## KEuHfWO6 (F-43m, cubic), at 6 GPa
PBEsol results
remark: doubtful
near-Fermi-level density of states (DOS, window half-width ≈ 0.2 eV): 0.287 states/eV per atom
spin polarization near the Fermi level: 29.76 %

## Hf2CN (P4/mmm, tetragonal)
PET-OMat-S (machine-learned potential) results
frequency of the lowest Γ-point optical mode (negative values denote imaginary frequencies): 152.0 cm^-1